Computed values

## Ni$_{5}$Pt$_{6}$Co (010) in Cmmm, no. 65, film thickness 5.7 Å
DFT-r2SCAN results
net spin moment: 0.80 Bohr magnetons per atom

## Cd$_{6}$S$_{5}$Te (100) in C2, no. 5, film thickness 12.6 Å
Stillinger-Weber (force field) results
γ$_{surf}$: 0.87 J m⁻²

## ZnSe in R3m, (11-20) surface, 10.0 Å film
DFT-HSE06 results
⟨d$_{NN}$⟩: 2.419 Å
film thickness (nucleus to nucleus): 8.365 Å
minimum nearest-neighbour distance: 2.375 Å

## Ga$_{2}$Al$_{4}$AsP$_{5}$ in P1, no. 1
DFT-r2SCAN results
mean atomic volume: 20.8 Å³ per atom

## Li$_{2}$O (001) in P4$_{2}$/mnm, no. 136, film thickness 18.4 Å
r²SCAN+D4 results
conduction band minimum below the vacuum level: 1.40 eV

## CdMn$_{7}$O$_{12}$ in Im-3, no. 204, neutral manganese vacancy (4-fold site), calculated in a cell of 40 atoms
N12 results
DOS within ~0.4 eV of E$_{F}$: 0.468 states/eV per atom
spin polarization near the Fermi level: -24.50 %
net spin magnetic moment per cell: 44.56 μ_B
maximum spin magnetic moment on a single atom: 3.614 μ_B

## Sb$_{8}$Te$_{3}$ in C2/m, no. 12
DFT-r2SCAN results
DOS within ~0.4 eV of E$_{F}$: 0.157 states/eV per atom

## Ca3MgO4 in Pmmm, F substituting for O (site 2 of 3), 1 in 16
DFT-HSE06 results
remark: doubtful
net spin magnetic moment per cell: 0.000 μ_B
maximum spin magnetic moment on a single atom: 0.000 μ_B

## Ir$_{6}$NbTi$_{5}$ (001) in Immm, no. 71, film thickness 12.2 Å
MACE-MPA-0 (machine-learned potential) results
γ$_{surf}$: 2.44 J m⁻²

## ZnRh$_{2}$Ir (100) in I4/mmm, no. 139, film thickness 5.7 Å
DFT-r2SCAN results
⟨d$_{NN}$⟩: 2.622 Å
film thickness (nucleus to nucleus): 3.850 Å
minimum nearest-neighbour distance: 2.603 Å

## Cu$_{7}$Ag$_{2}$ (11-20) in R-3, no. 148, film thickness 9.1 Å
DFT-HSE06 results
remark: doubtful
DOS within ~0.2 eV of E$_{F}$: 0.249 states/eV per atom

## Hg$_{2}$Cd$_{3}$S$_{4}$Se (100) in I-4m2, no. 119, film thickness 8.3 Å
HISS results
conduction band minimum below the vacuum level: 4.28 eV

## VO$_{2}$(R), (110) surface plane, film thickness 9.6 Å
r²SCAN+D3(BJ)-ATM results
vacuum work function: 5.72 eV
experiment: VO2 (P21/c): work function 4.81 eV

## AgCu7 in Fmmm, Co substituting for Cu (site 2 of 3), 1 in 28
DFT-PBEsol results
energy of substitution: 0.61 eV

## Cu$_{4}$Pt$_{5}$ (100) in I4/mmm, no. 139, film thickness 4.0 Å
r²SCAN+SOC results
remark: doubtful: it includes the strain energy of another functional's geometry
γ$_{surf}$: 1.87 J m⁻²

## MnSn4Te5 in I4
DFT-PBEsol results
remark: not the ground state; without LO-TO splitting
highest Γ-point phonon frequency: 130 cm-1